Calculated properties

formula  space group  functional  total magnetic moment per atom [Bohr magnetons per atom]
Li2NiPb  F-43m  r2SCAN meta-GGA  0.0
CsTa(PO4)2  C2/m, monoclinic  r2SCAN meta-GGA  0.0
ScAlC  Cmcm, orthorhombic  r2SCAN+rVV10  0.0
Ag2BaSnTe4  I-42m, tetragonal  r2SCAN+rVV10  0.0
ScHfBTe  P6_3mc, hexagonal  r2SCAN meta-GGA  0.0
BaHSeI  P6_3mc, hexagonal  r2SCAN+rVV10  0.0
CuIn3P2S2  P-4m2  r2SCAN meta-GGA  0.0
CaPdTl  P-62m, hexagonal  r2SCAN meta-GGA  0.0
Ba2TiPoO6  Fm-3m, cubic  r2SCAN meta-GGA  0.0
SrMgGe  Pnma  r2SCAN+rVV10  0.0
LiPt2CuH  P4/mmm, tetragonal  r2SCAN meta-GGA  0.0
Li8CeO6  R-3, rhombohedral  r2SCAN meta-GGA  0.0
ZrCu2Be2  I4/mmm  r2SCAN meta-GGA  0.0
Li3YBi2S6  P-3m1, trigonal  r2SCAN+D4  0.0
LaHgTe  P4/nmm, tetragonal  r2SCAN meta-GGA  0.0
Ca2IrH6  Fm-3m  r2SCAN meta-GGA  0.0
KSbP2Se6  P2_1, monoclinic  r2SCAN+rVV10  0.0
KAcS2  R-3m  r2SCAN meta-GGA  0.0
CdGaAlTe4  I-4, tetragonal  r2SCAN meta-GGA  0.0
Mg4In4Sn  I4/mmm  r2SCAN meta-GGA  0.0
NbOs3  Pm-3m, cubic  r2SCAN meta-GGA  0.0
Hg(ClO2)Br  P1, triclinic  r2SCAN meta-GGA  0.0
Pb2TeI2  R-3m, rhombohedral  vdW-DF3-opt2  0.0
BaMn2Ge2O7  Cmcm, orthorhombic  r2SCAN meta-GGA  0.0